Hg2S3Se3Zn4 [P3m1, no. 156], +2% uniaxial strain along [0001] by vdW-DF3-opt2 => calculated smallest direct gap 0.230 eV
BaSb2Te4 [R-3m, no. 166] by hybrid DFT (HSE06) => calculated smallest direct gap 0.707 eV